Simulation summary

At the r²SCAN level, a Ga atom (bonded to 5 O; 3.63 Å from the defect) at interstitial H (charge +1; as a hydroxyl; nearest metals Ga at 2.3 Å, In at 2.5 Å, In at 2.8 Å, In at 3.1 Å and Zn at 3.2 Å) in amorphous InGaZnO4 (cooled at 3 K/ps) (remark: such values missed their lab check; a learned potential made the glass) shows a C_Q (e²qQ/h) of ⁷¹Ga of -12.4 MHz and a quadrupolar asymmetry of 0.13.